Calculated properties

Task: estimate the r²SCAN result for the vanadium tungsten germanide VWGe4 (Pmc21, no. 26).
Answer: heat of formation -0.02 eV atom⁻¹

Q: What does GGA-PBE give for HfSi2GeO8 (P2/m, no. 10)?
A: The calculated lowest direct band-gap energy E_dir is 1.909 eV.

Task: estimate the GW (G₀W₀@PBE) result for the hafnium oxide HfO2 (P42/nmc, no. 137).
Answer: calculated bandgap energy 6.34 eV
In the lab, HfO2 (phase not stated) shows a band gap of 5.8 eV (approximate).

Q: What does GGA-PBEsol give for the tantalum tungsten carbide TaWC2 (R-3m, no. 166) (ε_biax = -1.5% in the (10-10) plane)?
A: The volume per atom is 10.3 Å³ per atom.